First-principles data

GGA-PBE predicts that the hafnium zirconium chromium nitride HfZrCrN3 (P3m1, #156) has a net moment of 0.3 μB per atom. GGA-PBEsol predicts that rock-salt ErAs has a net moment of 1.4 μB per atom. PBE+U predicts that the lithium titanium vanadium oxide LiTiV2O6 (Cm, #8) (-2.4% biaxial strain parallel to (100), zero out-of-plane strain) has a net moment of 0.3 μB per atom. GGA-PBE gives the osmium nickel silicide OsNi2Si (Fm-3m, #225) (with the lattice vectors of FeNi2Si) a net moment of 0.0 μB per atom.